Computed values

With DFT (r2SCAN), we obtain for interstitial magnesium diffusion in Si₂Ta [#180] (remark: not checked against measurements) a migration barrier (along [001]) of 1.11 eV, a migration barrier (in all three dimensions) of 1.24 eV and a solution energy at the highest saddle (against bulk Mg) of 6.33 eV.

With RPBE on r²SCAN geometries, we obtain for vacancy-mediated tungsten diffusion in MoN [#62] (on Mo's site, paired with a vacancy of Mo, axes b < c < a) (remark: not checked against measurements; the perfect host can distort, which makes this less sure; activation energies built on it missed their lab check) a migration barrier (along [100]) of 2.72 eV, a upper bound on the migration barrier (in all three dimensions) of 2.91 eV and a top of the highest hop in which the guest moves (above the lowest guest-vacancy pair) of 2.37 eV.

With DFT (PBEsol), we obtain for diffusion of the Sc self-interstitial along the Σ11 (113)[1-10] symmetric tilt grain boundary in L12 Al3Sc (remark: not checked against measurements; a path might leave an antisite behind; may depend on the cell's width) a migration barrier (along [33-2]) of 2.72 eV.

Calculations on Rh divacancy in Rh [#225] with RPBE (remark: the same calculation in r2SCAN missed its lab check on diffusion in compounds, but not in pure metals) yield a migration barrier of 0.87 eV, an activation energy of diffusion, formation plus migration of 4.20 eV and a migration barrier counted from the lowest metastable state on its path of 0.80 eV.

Calculations on Mo-Si divacancy in Mo₃Si [#223] with RPBE (remark: the same calculation in r2SCAN missed its lab check on diffusion in compounds) yield a migration barrier of 1.77 eV, an activation energy of diffusion, formation plus migration (stoichiometric crystal at 300 °C) of 6.55 eV and a migration barrier counted from the lowest metastable state on its path of 1.67 eV.

Calculations on diffusion of the Ge interstitial or interstitialcy along the Σ19 (331)[1-10] symmetric tilt grain boundary in diamond-cubic Si (charge 0) with DFT (PBEsol) (remark: not checked against measurements) yield a migration barrier (along [1-10]) of 0.06 eV, a migration barrier (along [11-6]) of 1.41 eV, a migration barrier in the easiest direction minus the bulk's of -0.45 eV and a migration barrier in the easiest direction minus the bulk's, plus the segregation energy of -1.59 eV.

Calculations on the Ru adatom on the Al-terminated (111) surface of CsCl-type RuAl (ideal cut, lowest-energy termination) with DFT (r2SCAN) (remark: this method missed its lab check on pure metals' adatoms; uses lower magnetic states in which it wasn't relaxed; this ideal face wouldn't be stable in equilibrium) yield a migration barrier of 1.15 eV and an activation energy of diffusion, formation plus migration (stoichiometric crystal at 300 °C) of 1.44 eV.

With DFT (r2SCAN), we obtain for interstitial germanium diffusion in HfO₄Zr [#7] (an ordered alloy, path: the lowest for long-range travel along one line, charge +4) (remark: not checked against measurements) a migration barrier of 2.42 eV.